Calculated properties

formula & space group & case & method & remark & result \\
\hline
RbLi2InCl6 & R-3, No. 148 & (11-20) slab, 12.7-Å-thick slab & r²SCAN+rVV10 & - & electron affinity χ 3.70 eV \\
Cs8K2Cu2O4TeS & I4/mmm & - & r²SCAN & - & average volume per atom 35.0 Å³ per atom \\
CoAg3Cu2 & C2/m, No. 12 & (100) slab, 4.1-Å-thick slab & PBEsol+DMFT & - & largest long-lived d-shell local moment in the paramagnetic state 1.557 Bohr magnetons; maximum equal-time d-shell moment 1.793 Bohr magnetons; quasiparticle mass enhancement factor m*/m_b 5.315 \\
ScIn3Ga2N6 & P3m1, No. 156 & neutral nitrogen vacancy defect (site 3 of 6), 36-atom simulation cell & DFT-LDA & doubtful: the moment doesn't fit the electron count, so bands are partly filled on this k-mesh & theoretical largest spacing between adjacent energy levels near the Fermi level 0.868 eV; theoretical occupied-unoccupied gap 0.000 eV \\
CaHOF & Pmn21, No. 31 & (100) slab, 7.0-Å-thick slab & HLE16 & - & electron affinity χ 1.55 eV \\
NiPd2Fe & P4/mmm, No. 123 & - & GGA-PBEsol & - & average volume per atom 12.9 Å³ per atom \\
Y3Zn2Al7 & C2/m & Ti substituting for Y (16-fold site), 1 in 9 & r²SCAN & - & unit cell dimension a 9.498 Å; b 5.482 Å; lattice parameter c 9.105 Å; average of the 16 shortest interatomic distances from the doping site 3.209 Å; relative change in volume per atom -1.801 % \\
Rb2ReBr6 & Fm-3m, No. 225 & neutral native rhenium interstitial, 36-atom simulation cell & r²SCAN & not the ground state & largest atomic shift in the host crystal 1.024 Å \\
NiAu4Cu3 & Pmmm, No. 47 & neutral copper vacancy defect (next to 8 Au, 2 Cu and 2 Ni), pure-element reservoirs, 32-atom supercell & HSE & doubtful: it includes the strain energy of another functional's geometry & formation energy E_f 0.65 eV \\
NbRh & P4/mmm & Mo substituting for Rh, 1 in 16 & GGA-PBEsol & doubtful & ΔE_sub 1.70 eV \\
Li6NCl3 & P-3m1, No. 164 & sulfur on the chlorine site (site 1 of 2), 1 out of 12 & DD-r²SCANH & doubtful & theoretical largest spacing between adjacent energy levels near the Fermi level 4.087 eV; net spin magnetisation per cell 0.000 Bohr magnetons; highest spin magnetic moment among all atomic sites 0.000 Bohr magnetons \\
YNiSn & P-62m, No. 189 & (10-10) slab, 12.5-Å-thick slab & GGA-PBEsol & - & work function Φ 3.35 eV \\
V7Al & R-3m, No. 166 & silicon on the aluminum site, 1 out of 4 & GGA-PBEsol & - & N(E) within ~0.4 eV of E_F 1.300 states/eV per atom \\
CsCrTe2 & R-3m, No. 166 & - & GGA-PBEsol & - & Debye characteristic temperature from elastic data 199.5 K \\
RhZn2Ga & P4/mmm, No. 123 & cobalt on the rhodium site, 1 out of 8 & r²SCAN & - & N(E) within ~0.4 eV of E_F 0.398 states/eV per atom \\
9R-BaGeO3 & R-3m, No. 166 & - & DFT-LDA & - & orientationally averaged effective hole mass (harmonic average) 1.598 m_0 \\
K2NiF4-type Ca2SiO4 & I4/mmm, No. 139 & manganese on the silicon site, 1 out of 5 & AM05 & - & net spin magnetisation per cell 3 Bohr magnetons; highest spin magnetic moment among all atomic sites 2.537 Bohr magnetons \\
MgSnPAs & Cc, No. 9 & - & GGA-PBEsol & - & average volume per atom 26.1 Å³ per atom \\
ordered Hf0.5Ti0.5VN2 & R3m, No. 160 & - & MACE-MPA-0 (machine-learned potential) & - & lowest optical phonon frequency at Γ (imaginary shown as negative) 92.39 cm^-1 \\
Ru2CoAl3 & P4/mmm, No. 123 & (101) slab, 11.1-Å-thick slab & HISS & doubtful: the cells may be in different spin or electronic states, so their differences needn't come from the stated change & N(E) within ~0.2 eV of E_F 0.315 states/eV per atom \\
TiRhCu2 & I4/mmm & Hf substituting for Ti, 1 in 9 & r²SCAN & - & N(E) within ~0.4 eV of E_F 0.384 states/eV per atom \\
Sc4Ir3Ni & I4/mmm, No. 139 & cobalt on the iridium site (site 1 of 2), 1 out of 12 & r²SCAN+rVV10 & - & N(E) within ~0.4 eV of E_F 0.422 states/eV per atom \\
Fr2TaCl6 & Fm-3m & Br substituting for Cl, 1 in 24 & r²SCAN & - & unit cell dimension a 10.57 Å; ⟨d_NN⟩ at the dopant site 2.578 Å; relative change in volume per atom 0.705 % \\
Cu2SnBr6 & - & neutral Sn-on-Cu antisite in a sheet, 36-atom cell & r²SCAN+D3(BJ) & doubtful & net spin magnetisation per cell 0.200 Bohr magnetons; highest spin magnetic moment among all atomic sites 0.016 Bohr magnetons \\
Re3P4 & P-1 & neutral Re vacancy (6-fold site), 35-atom cell & HISS & - & N(E) within ~0.4 eV of E_F 0.224 states/eV per atom \\
Co2Cu4AgAl & Pmm2, No. 25 & - & r²SCAN & - & magnetization M 0.39 Bohr magnetons per atom \\
TiCo6Al5 & Cmmm, No. 65 & neutral aluminum-on-cobalt antisite (next to 7 Al and 1 Ti), 36-atom simulation cell & r²SCAN+rVV10 & - & DOS spin polarization near E_F 36.24 %; net spin magnetisation per cell 6.999 Bohr magnetons; highest spin magnetic moment among all atomic sites 0.672 Bohr magnetons \\
Sc4GeCBi & P21/m, No. 11 & - & r²SCAN & - & unit cell dimension a 6.249 Å; b 6.263 Å; lattice parameter c 7.940 Å \\
ordered InP0.75As0.25 & Pmm2, No. 25 & germanium on the arsenic site, 1 out of 4 & rev-vdW-DF2 & doubtful: it includes the strain energy of another functional's geometry & ΔE_sub 1.18 eV \\
spinel Rb2HgC4N4 & - & phosphorus on the carbon site, 1 out of 16 & MN15-L & - & net spin magnetisation per cell 1 Bohr magnetons; highest spin magnetic moment among all atomic sites 0.295 Bohr magnetons \\
Hf2ZrTi5N8 & R3m & Cr substituting for Ti (site 4 of 5), 20% Cr & HSE & - & net spin magnetisation per cell 2.267 Bohr magnetons; highest spin magnetic moment among all atomic sites 2.354 Bohr magnetons \\
Na2PtO3 & C2/m, No. 12 & - & HSE & - & avg. distance from Pt to its 6 NNs 2.047 Å \\